We ran HSE06 on the point defect N_i in monoclinic hafnium(IV) oxide (charge +2, spin 1/2, about C1 symmetry, nucleus: Hf with 7 O at 2.02 to 2.24 Å and 1 N at 2.59 Å, 2.59 Å from the atom with the most spin) (remark: the isotropic part lacks core polarization) and found that its ¹⁷⁷Hf HFC principal value Aii (lowest in magnitude) is 10.1 MHz, its intermediate-magnitude principal value of the ¹⁷⁷Hf hyperfine tensor is 10.9 MHz and its largest-magnitude principal value of the ¹⁷⁷Hf hyperfine tensor is 13.0 MHz.